When wurtzite-type AlN with zinc substituted on 16.7% and titanium on 16.7% of the cation sites ((0001) film, in-plane biaxial strain +3%, a single quasi-random Al32Zn8Ti8N48 configuration) is calculated with r2SCAN+rVV10 (remark: this method missed its lab check), the kt² is 20.7 %.

When wurtzite GaN with O on 6.25% of the anion sites and compensating vacancies on 2.08% of the cation sites (stress-free, Ga47N45O3 cell) is calculated with PBEsol (remark: not checked against measurements), the kt² is 1.4 %.

We ran PBEsol on Y-doped wurtzite AlN with Y on 8.33% of cation sites ((0001) film, in-plane biaxial strain +1%, a single quasi-random Al44Y4N48 configuration) (remark: the same calculation in r2SCAN+rVV10 missed its lab check) and found that its kt² is 12.7 %.

We ran HSE06 on Sb-doped wurtzite GaN with Sb on 4.17% of cation sites (relaxed lattice parameters and positions (zero stress), one Ga46Sb2N48 SQS, no configurational averaging) (remark: not checked against measurements; functionals disagree widely) and found that its kt² is 0.3 %.

When wurtzite GaN with Zn on 6.25% of the cation sites and compensating vacancies on 2.08% of the N sites (relaxed lattice parameters and positions (zero stress), one Ga45Zn3N47 SQS, no configurational averaging) is calculated with r2SCAN (remark: not checked against measurements), the kt² is 1.6 %.

When Sb-doped wurtzite AlN with Sb on 4.17% of cation sites (relaxed lattice parameters and positions (zero stress), one Al46Sb2N48 SQS, no configurational averaging) is calculated with PBEsol (remark: the same calculation in r2SCAN+rVV10 missed its lab check), the kt² is 3.3 %.

When Nd-doped wurtzite GaN with Nd on 16.7% of cation sites (relaxed lattice parameters and positions (zero stress), one Ga40Nd8N48 SQS, no configurational averaging) is calculated with PBEsol (remark: not checked against measurements), the kt² is 3.3 %.

We ran r2SCAN+rVV10 on wurtzite-type GaN with zinc substituted on 25% and titanium on 25% of the cation sites (relaxed lattice parameters and positions (zero stress), one Ga24Zn12Ti12N48 SQS, no configurational averaging) (remark: not checked against measurements) and found that its kt² is 3.0 %.

We ran PBEsol on ZnO (wurtzite), Hf content 2.08% of cation sites, compensating cation vacancies 2.08% of cation sites (relaxed lattice parameters and positions (zero stress), one Zn46HfO48 SQS, no configurational averaging) (remark: not checked against measurements; the gap is narrow, which makes responses unsure) and found that its kt² is 9.6 %.

When wurtzite-type AlN with lithium substituted on 16.7% and tantalum on 16.7% of the cation sites (relaxed lattice parameters and positions (zero stress), one Al32Li8Ta8N48 SQS, no configurational averaging) is calculated with r2SCAN (remark: the same calculation in r2SCAN+rVV10 missed its lab check; functionals disagree widely), the kt² is 24.5 %.

When wurtzite AlN with Mg on 16.7% of the cation sites and Si on 16.7% of the cation sites ((0001) film at -2% biaxial strain, one quasi-random Al32Mg8Si8N48 cell) is calculated with PBEsol (remark: the same calculation in r2SCAN+rVV10 missed its lab check), the kt² is 3.9 %.

We ran r2SCAN on Lu-doped wurtzite AlN with Lu on 33.3% of cation sites (relaxed lattice parameters and positions (zero stress), one Al32Lu16N48 SQS, no configurational averaging) (remark: the same calculation in r2SCAN+rVV10 missed its lab check) and found that its kt² is 15.0 %.

When Gd-doped wurtzite GaN with Gd on 33.3% of cation sites ((0001) film, in-plane biaxial strain +1%, a single quasi-random Ga32Gd16N48 configuration) is calculated with r2SCAN (remark: not checked against measurements), the kt² is 8.9 %.

We ran HSE06 on wurtzite Al0.67Sc0.33N co-doped with Ca on 8.33% of cation sites and O on 8.33% of anion sites (relaxed lattice parameters and positions (zero stress), one Al28Sc16Ca4N44O4 SQS, no configurational averaging) (remark: the same calculation in r2SCAN+rVV10 missed its lab check) and found that its kt² is 20.4 %.

We ran PBEsol on Ga-doped wurtzite Al0.67Sc0.33N with Ga on 8.33% of cation sites ((0001) film, in-plane biaxial strain -3%, a single quasi-random Al28Sc16Ga4N48 configuration) (remark: the same calculation in r2SCAN+rVV10 missed its lab check) and found that its kt² is 6.9 %.

When Gd-doped wurtzite AlN with Gd on 8.33% of cation sites ((0001) film, in-plane biaxial strain -3%, a single quasi-random Al44Gd4N48 configuration) is calculated with LDA (remark: the same calculation in r2SCAN+rVV10 missed its lab check), the kt² is 3.7 %.

We ran r2SCAN on Mg-doped wurtzite ZnO with Mg on 50% of cation sites ((0001) film, in-plane biaxial strain -2%, a single quasi-random Zn24Mg24O48 configuration) (remark: not checked against measurements) and found that its kt² is 8.3 %.

We ran HSE06 on In-doped wurtzite AlN with In on 8.33% of cation sites (relaxed lattice parameters and positions (zero stress), one Al44In4N48 SQS, no configurational averaging) (remark: the same calculation in r2SCAN+rVV10 missed its lab check) and found that its kt² is 6.4 %.

When La-doped wurtzite Al0.75Sc0.25N with La on 8.33% of cation sites ((0001) film, in-plane biaxial strain -1%, a single quasi-random Al32Sc12La4N48 configuration) is calculated with r2SCAN (remark: the same calculation in r2SCAN+rVV10 missed its lab check), the kt² is 11.5 %.

When wurtzite-type AlN with zinc substituted on 4.17% and tantalum on 2.08% of the cation sites (relaxed lattice parameters and positions (zero stress), one Al45Zn2TaN48 SQS, no configurational averaging) is calculated with r2SCAN (remark: the same calculation in r2SCAN+rVV10 missed its lab check), the kt² is 6.7 %.

When wurtzite Al0.75Sc0.25N with Y on 8.33% of the cation sites ((0001) film at -2% biaxial strain, one quasi-random Al32Sc12Y4N48 cell) is calculated with LDA (remark: the same calculation in r2SCAN+rVV10 missed its lab check), the kt² is 13.4 %.

When wurtzite-type ZnO with lithium substituted on 8.33% and scandium on 8.33% of the cation sites (relaxed lattice parameters and positions (zero stress), one Zn40Li4Sc4O48 SQS, no configurational averaging) is calculated with r2SCAN (remark: not checked against measurements), the kt² is 9.6 %.

We ran HSE06 on wurtzite-type AlN with lithium substituted on 4.17% and hafnium on 8.33% of the cation sites (relaxed lattice parameters and positions (zero stress), one Al42Hf4Li2N48 SQS, no configurational averaging) (remark: the same calculation in r2SCAN+rVV10 missed its lab check) and found that its kt² is 10.8 %.

When Yb-doped wurtzite AlN with Yb on 8.33% of cation sites (relaxed lattice parameters and positions (zero stress), one Al44Yb4N48 SQS, no configurational averaging) is calculated with HSE06 (remark: the same calculation in r2SCAN+rVV10 missed its lab check), the kt² is 9.5 %.